DFT results

With PBEsol+DMFT, we obtain for a MnP-type FeAs(001) slab (Pnma) (5.9-Å-thick slab) (remark: not the ground state) a maximum dynamically screened moment of a d shell in the paramagnetic state of 1.666 μB, a largest instantaneous d-shell magnetic moment of 2.222 μB and a quasiparticle mass enhancement of 3.006.
With PBEsol+DMFT, we obtain for SrRhSn (P4/nmm) a maximum dynamically screened moment of a d shell in the paramagnetic state of 0.099 μB, a largest instantaneous d-shell magnetic moment of 1.125 μB and a quasiparticle mass enhancement of 1.083.
With PBEsol+DMFT, we obtain for the neutral point defect V$_{Zn}$ in ScZnRhO$_{4}$ (Imma) (simulation box of 28 atoms) a maximum dynamically screened moment of a d shell in the paramagnetic state of 0.603 μB and a largest instantaneous d-shell magnetic moment of 1.399 μB.
With PBEsol+DMFT, we obtain for Pd$_{4}$Ag$_{3}$ (I4/mmm) a maximum dynamically screened moment of a d shell in the paramagnetic state of 0.053 μB, a largest instantaneous d-shell magnetic moment of 0.636 μB and a quasiparticle mass enhancement of 1.099.
With PBEsol+DMFT, we obtain for HfZr$_{2}$Sc$_{3}$CoBi$_{2}$ (Amm2) a maximum dynamically screened moment of a d shell in the paramagnetic state of 0.101 μB, a largest instantaneous d-shell magnetic moment of 1.435 μB and a quasiparticle mass enhancement of 1.043.
Calculations on Ba$_{2}$TiNbO$_{6}$ (P4/mmm) with PBEsol+DMFT yield a maximum dynamically screened moment of a d shell in the paramagnetic state of 0.181 μB, a largest instantaneous d-shell magnetic moment of 1.469 μB and a quasiparticle mass enhancement of 1.218.
Calculations on SrCuO6I (P312) with PBEsol+DMFT yield a maximum dynamically screened moment of a d shell in the paramagnetic state of 1.564 μB and a largest instantaneous d-shell magnetic moment of 1.657 μB.
Calculations on an Y$_{3}$RuAl$_{3}$Sn$_{2}$(10-10) slab (P-62m) (6.2-Å-thick slab) with PBEsol+DMFT yield a maximum dynamically screened moment of a d shell in the paramagnetic state of 0.072 μB, a largest instantaneous d-shell magnetic moment of 1.455 μB and a quasiparticle mass enhancement of 1.018.
With PBEsol+DMFT, we obtain for a neutral Cu vacancy in Sr3FeCu2O9 (P-3) (45-atom cell) a maximum dynamically screened moment of a d shell in the paramagnetic state of 2.841 μB and a largest instantaneous d-shell magnetic moment of 3.118 μB.
With PBEsol+DMFT, we obtain for KSr$_{2}$RuO$_{5}$ (Immm) (remark: not the ground state) a maximum dynamically screened moment of a d shell in the paramagnetic state of 2.297 μB and a largest instantaneous d-shell magnetic moment of 2.627 μB.
With PBEsol+DMFT, we obtain for a neutral Ir vacancy in TaIrCo4 (F-43m) (24-atom cell) a maximum dynamically screened moment of a d shell in the paramagnetic state of 0.566 μB and a largest instantaneous d-shell magnetic moment of 1.544 μB.
With PBEsol+DMFT, we obtain for the neutral point defect Vac$_{V}$ (site 3 of 3) in a sheet of WV$_{3}$Se$_{8}$ (simulation box of 36 atoms) a maximum dynamically screened moment of a d shell in the paramagnetic state of 0.688 μB and a largest instantaneous d-shell magnetic moment of 1.908 μB.
Calculations on the point defect Mo$_{Cu}$ (site 1 of 2) in permingeatite (Cu$_{3}$SbSe$_{4}$) (Mo doping level: 16.7%) with PBEsol+DMFT yield a maximum dynamically screened moment of a d shell in the paramagnetic state of 0.808 μB and a largest instantaneous d-shell magnetic moment of 1.903 μB.
With PBEsol+DMFT, we obtain for CrAg$_{3}$S$_{4}$ (Fmm2) a maximum dynamically screened moment of a d shell in the paramagnetic state of 1.032 μB, a largest instantaneous d-shell magnetic moment of 2.144 μB and a quasiparticle mass enhancement of 1.908.
With PBEsol+DMFT, we obtain for Rb$_{2}$VSe$_{5}$ (C2) (remark: not the ground state) a maximum dynamically screened moment of a d shell in the paramagnetic state of 1.097 μB and a largest instantaneous d-shell magnetic moment of 1.920 μB.
With PBEsol+DMFT, we obtain for CrPd$_{2}$Au (P4/mmm) a maximum dynamically screened moment of a d shell in the paramagnetic state of 4.303 μB and a largest instantaneous d-shell magnetic moment of 4.396 μB.
Calculations on a neutral Ta interstitial in VTaO4 (P2/c) (24-atom cell) with PBEsol+DMFT yield a maximum dynamically screened moment of a d shell in the paramagnetic state of 2.858 μB and a largest instantaneous d-shell magnetic moment of 2.970 μB.
Calculations on Ta$_{5}$Ru (Cmmm) with PBEsol+DMFT yield a maximum dynamically screened moment of a d shell in the paramagnetic state of 0.000 μB, a largest instantaneous d-shell magnetic moment of 1.514 μB and a quasiparticle mass enhancement of 1.013.
With PBEsol+DMFT, we obtain for Sb substituting for Fe in B2 CoFe (Pm-3m) (1 in 16) a maximum dynamically screened moment of a d shell in the paramagnetic state of 2.383 μB and a largest instantaneous d-shell magnetic moment of 2.658 μB.
Calculations on N substituting for C (next to 2 Cr, 3 Ta and 1 Ti) in Ti2CrTa3C6 (P-1) (1 in 12) with PBEsol+DMFT yield a maximum dynamically screened moment of a d shell in the paramagnetic state of 1.310 μB and a largest instantaneous d-shell magnetic moment of 2.249 μB.
Calculations on La$_{2}$PdRh (Pm) with PBEsol+DMFT yield a maximum dynamically screened moment of a d shell in the paramagnetic state of 0.032 μB, a largest instantaneous d-shell magnetic moment of 1.168 μB and a quasiparticle mass enhancement of 1.018.
Calculations on Nb$_{2}$MoW$_{3}$Cr$_{2}$N$_{4}$ (I4mm) with PBEsol+DMFT yield a maximum dynamically screened moment of a d shell in the paramagnetic state of 1.771 μB and a largest instantaneous d-shell magnetic moment of 2.463 μB.
With PBEsol+DMFT, we obtain for the neutral point defect Rh$_{Ge}$ in Mn$_{2}$Rh$_{3}$Ge (P-3m1) (simulation box of 36 atoms) a maximum dynamically screened moment of a d shell in the paramagnetic state of 3.844 μB and a largest instantaneous d-shell magnetic moment of 3.963 μB.
Calculations on the point defect Co$_{Li}$ in LiNbO3-type LiTaO$_{3}$ (on 1 of 8 sublattice sites) with PBEsol+DMFT yield a maximum dynamically screened moment of a d shell in the paramagnetic state of 1.915 μB and a largest instantaneous d-shell magnetic moment of 1.974 μB.